Simulation summary

Within DFT-HSE06, PrNHCl (space group #186) (remark: 4f levels left out) is found to have a theoretical band gap of 4.9 eV.
Within r2SCAN+rVV10 shifted to the HSE06 gap, C16H18OS (space group #2) is found to have a long-wavelength refractive index of 1.76, an ε∞ of 3.10, a RI at 589 nm of 1.79, a birefringence Δn at long wavelengths of 0.150, a birefringence Δn at 589 nm of 0.168 and an Abbe number (νd) of 31.